Calculated properties

crystal, space group, case, functional, remark, result
Sc3Pt3CuGe2 (10-10) surface, #189, d_slab = 22.7 Å, r2SCAN+SOC, -, workfunction 3.92 eV
In4Ga3P6As, #8, "neutral V_In (site 2 of 4), 42-atom supercell", HISS, doubtful, net μ_spin per cell 0.500 μB; highest spin moment of any atom 0.444 μB